DFT results

According to r2SCAN, PdAuSn8 (C222) (+3% biaxial strain parallel to (100)) has a distance from Pd to its farthest first-shell neighbor of 2.855 angstrom and a strain along the (100) plane normal of -3.367 %.
According to r2SCAN, SrPdGa3 (Cmcm) has a distance from Pd to its farthest first-shell neighbor of 2.562 angstrom.
According to PBEsol, CoPdGe2 (P2_1) (-3% biaxial strain parallel to (001)) has a distance from Pd to its farthest first-shell neighbor of 3.054 angstrom and a strain along the (001) plane normal of 6.274 %.
At the LDA level, Fe2CoPd3Ni2 (Pmmm) (+3% biaxial strain parallel to (100)) shows a distance from Pd to its farthest first-shell neighbor of 2.698 angstrom and a strain along the (100) plane normal of -3.775 %.
According to PBEsol, ordered PdGe0.5Si0.5 (P2_1) (+2.4% biaxial strain parallel to (001)) has a distance from Pd to its farthest first-shell neighbor of 3.033 angstrom and a strain along the (001) plane normal of -3.760 %.
At the PBEsol level, palladium diphosphide (C2/c) (+0.5% biaxial strain parallel to (001)) shows a distance from Pd to its farthest first-shell neighbor of 2.335 angstrom and a strain along the (001) plane normal of -0.483 %.
At the PBEsol level, Pd2Ni2GeSi3 (Pm) (-1.5% biaxial strain parallel to (001)) shows a distance from Pd to its farthest first-shell neighbor of 2.882 angstrom and a strain along the (001) plane normal of 1.883 %.
At the rev-vdW-DF2 level, PdBrCl (Cc) (-2% [100] uniaxial strain) shows a distance from Pd to its farthest first-shell neighbor of 2.440 angstrom and a mean transverse normal strain of 0.479 %.
According to PBEsol, PdNi3Si4 (Pm) (-0.75% biaxial strain parallel to (001)) has a distance from Pd to its farthest first-shell neighbor of 2.743 angstrom and a strain along the (001) plane normal of 0.727 %.
At the PBEsol level, Fe2CoPd2Ni3 (C2/m) (-0.8% biaxial strain parallel to (010)) shows a distance from Pd to its farthest first-shell neighbor of 2.583 angstrom.
At the PBEsol level, TiPdSi2 (P2_1/m) (-1.2% biaxial strain parallel to (100)) shows a distance from Pd to its farthest first-shell neighbor of 2.823 angstrom and a strain along the (100) plane normal of 1.445 %.
At the PBEsol level, PtPdSe2S2 (P21/c) (+0.8% biaxial strain in the (001) plane) shows a distance from Pd to its farthest first-shell neighbor of 2.425 angstrom and a strain along the (001) plane normal of -0.205 %.
At the PBEsol level, Ba2Pt5Pd5 (Cmmm) (-1.5% biaxial strain parallel to (001)) shows a distance from Pd to its farthest first-shell neighbor of 2.710 angstrom and a strain along the (001) plane normal of 1.136 %.
At the PBE level, Co5PdNi (Cm) (-2% biaxial strain parallel to (001)) shows a distance from Pd to its farthest first-shell neighbor of 2.630 angstrom and a strain along the (001) plane normal of 2.303 %.
According to PBE, PtPdGe2 (Pmn2_1) has a distance from Pd to its farthest first-shell neighbor of 3.023 angstrom.
At the PBEsol level, PtPd2NiSi4 (Pm) (at 1.5 GPa) shows a distance from Pd to its farthest first-shell neighbor of 2.834 angstrom and a volume change of -0.823 %.